Computed values

alpha-calcium fluoride, F-site O adjacent to a F interstitial, charge 0, atom: O with 1 F at 1.48 Å and 4 Ca at 2.38 to 2.67 Å, part of the defect by r²SCAN (remark: the ground state's spin is unsure) -> ground-state Bader charge of O -0.54 e
silanol-terminated SiO2 (α-cristobalite, (101) face) with 4.9 single ≡Si–OH sites per nm², O atom (in C4H10AlO3; bonded to 2 O) of the adsorbed product of the step O-AlEt2* + O3 → O-AlEt(CH2CH2-OOOH)* (earlier: AlEt3 monomer binds at O-H and loses Et as C2H6), areal coverage of 0.61 per square nanometer by r2SCAN on r2SCAN+rVV10 geometries (remark: the product may have lower forms; less sure, as electrons probably drifted into a level that the hole pulls down) -> O Bader charge (core-hole state, incl. hole charge) 0.03 e, screening electrons gained by the adsorbate with the core hole (Bader count, which overstates charge transfer) 0.11